Compound  Space group  System  Theory  Remark  Energy relative to the P213 structure [meV/atom]
α-quartz SiO2  P3221, No. 154  -  r2SCAN  doubtful: it includes the strain energy of another functional's geometry  -7.91
CoSi  F-43m, No. 216  -  LDA  doubtful: it includes the strain energy of another functional's geometry  1113
CoGe  F-43m  -  PET-OMat-S (machine-learned potential)  -  691.3
FeSi  P63/mmc, No. 194  initial structure: NiAs type  MACE-MPA-0 (machine-learned potential)  -  137.2
RuGe  P63/mmc, No. 194  initial structure: NiAs type  PBE  doubtful: it includes the strain energy of another functional's geometry  143.9
B2 NiSi  -  -  PW91  doubtful: it includes the strain energy of another functional's geometry  127.1
RuSi  F-43m  -  PBEsol  -  1072
OsSi  P63/mmc, No. 194  initially wurtzite  PBE  -  782.0